compound & symmetry & case & method & remark & result \\
\hline
NiLu & Pm-3m & - & GGA-PBEsol & - & electronic DOS in a window of about ±0.2 eV centered on the Fermi energy 0.615 states/eV per atom; average vF 6.696 10⁵ m/s; polarization-averaged intraband plasma energy 6.502 eV; direction-averaged ρλ 7.719 10⁻¹⁶ Ω m² \\
LaGeN2F & Cmcm & -1.6% [100] uniaxial strain & r²SCAN & - & mean atomic volume 16 Å³ per atom \\
ordered Hg0.6Zn0.4S0.8Te0.2 & R3m & - & Stillinger-Weber (force field) & - & polycrystalline shear modulus in the Voigt-Reuss-Hill approximation 27.67 GPa; Hill-averaged Young's modulus 74.48 GPa; elastic stiffness c11 129.1 GPa; elastic stiffness c12 65.05 GPa; elastic stiffness c13 55.73 GPa; elastic stiffness c33 115.7 GPa \\
Ga7Sn3 & C2/m & - & GGA-PBEsol & without LO-TO splitting & highest phonon wavenumber at q = 0 (without LO–TO splitting) 142 1/cm \\